Formula  Space group  Method  Absorption of a small sphere in water (400 to 700 nm) [μm²/μm³]  Absorption of a small sphere in water (700 to 1350 nm) [μm²/μm³]
Ru5Ti4Mg  P4/mmm  r2SCAN meta-GGA  7.0  4.7
Ga3AgLa2  Fmmm  r2SCAN meta-GGA  19  7.1
CuLaGe3  P2/m  r2SCAN meta-GGA  13  4.0
ZnAgY  C2/m  r2SCAN meta-GGA  29  4.8